Formula & Case & Functional & Remark & Result \\
\hline
bare (100)-oriented TiN surface & one impact of a neutral 50 eV Ar atom, perpendicular impact aimed 1.08 Å off the topmost N and 1.12 Å off Ti 0.2 Å under the top, slab held at 0 K, depths counted downward from the highest host atom, negative above it & r2SCAN molecular dynamics & one trajectory, not a mean & gain in potential energy (at 31.8 fs) 20.35 eV; gain in potential energy (at 97.5 fs) 30.70 eV; gain in potential energy (at 138 fs) 22.06 eV; gain in potential energy (at 160.3 fs) 21.63 eV; gain in potential energy (at 194.3 fs) 21.55 eV; gain in potential energy (at 236.7 fs) 19.17 eV \\
H-terminated Si(100)-(2×1) (initially one H per dimer atom) with 5.1 H atoms per nm² replaced by I & recoil ejection of SiI from the surface, SiI with 3 Si-Si bonds to the surface given 28.13 eV of translational energy straight out along the normal, its Si starting 2.35 Å under the highest atom, single run in a 1.18 nm² cell at 0 K & r2SCAN molecular dynamics & - & gain in potential energy (at 8.91 fs) 0.89 eV; gain in potential energy (at 18.1 fs) 2.65 eV; gain in potential energy (at 27.41 fs) 4.26 eV; gain in potential energy (at 36.87 fs) 5.25 eV; gain in potential energy (at 46.49 fs) 6.07 eV; gain in potential energy (at 56.3 fs) 6.89 eV \\